Calculated properties

Crystal & Symmetry & Case & Method & Remark & ¹⁸¹Ta anisotropic hyperfine parameter b (A∥ = a + 2b) [MHz] \\
\hline
HfZrO4 & Pc & F on O's site next to Ta on Hf's site, polar orthorhombic phase, Hf and Zr in alternate (001) planes, charge -1, spin 1/2, on the O site with 2 Hf and 2 Zr at a mean 2.19 Å, about C1 symmetry, nucleus: Ta with 6 O at 1.99 to 2.42 Å and 1 Zr at 2.91 Å, part of the defect and with the most spin & PBEsol on HSE06 geometries & transition-metal guests' couplings missed their lab check; this charge is never the stable one; the orbital term is left out, and may be large; the isotropic part lacks core polarization & 44.4 \\
monoclinic HfO₂ & P2₁/c, #14 & complex of a Ta-for-Hf substitution and a N-for-O substitution, charge +1, spin 1/2, on the O site with 3 Hf at a mean 2.08 Å, about C1 symmetry, nucleus: Ta with 6 O at 1.94 to 2.17 Å and 1 N at 2.02 Å, part of the defect, 2.02 Å from the atom with the most spin & r²SCAN on HSE06 geometries & transition-metal guests' couplings missed their lab check; this charge is never the stable one; the isotropic part lacks core polarization; in a test radical the isotropic part was over 25% off the all-electron value & -3.44 \\